Compound & Case & Theory & Remark & Result \\
\hline
hydrolysis of Si(OSiH₃)₂Cl–OSiH₃ (a cluster mimicking SiO₂) at the Si–O bond promoted by H₃PO₄(aq) & 1 M etchant, 3 more waters treated explicitly, associative channel & PBE0-D3(BJ)/SMD//B3LYP-D4 & this method missed its lab check & relative free energy at 25 °C of the adduct formed as the second intermediate, with the sum of the isolated reactants set to zero 44.9 kJ mol⁻¹; relative Gibbs energy of TS3 (Si-O scission, 25 °C, separated reactants = 0) 59.9 kJ mol⁻¹ \\
H₃PO₄-mediated V–O bond scission in the V₂O₅ model cluster VO(OH)₂-OVO(OH)₂ in water & 3 additional explicit water molecules, 1 M etchant, pathway in which the metal first binds the incoming group & PBE0-D3(BJ)/SMD//B3LYP-D4 & this method missed its lab check; includes the metal's uptake of water; the metal may hold too few waters; forms with a further bridge, which can be much lower, were left out & G_rel of intermediate 2 after coordination of a new non-water ligand to the metal and before bond cleavage (25 °C, reference: separated reactants) 32.4 kJ mol⁻¹ \\
Si–N bond-breaking reaction of Si(NHSiH₃)₂(OH)-NHSiH₃ (a cluster representing silicon nitride) with HF and HCl in water & extra explicit H2O: 3, etchant: 1 mol/L, preassociated, mechanism: associative & ωB97M-V/C-PCM//B3LYP-D4 & this method missed its lab check & relative free energy at 25 °C of the adduct formed as the second intermediate, with the sum of the isolated reactants set to zero -7.7 kJ mol⁻¹; Gibbs free energy of the third intermediate (adduct) relative to the separated reactants at 25 °C -45.8 kJ mol⁻¹ \\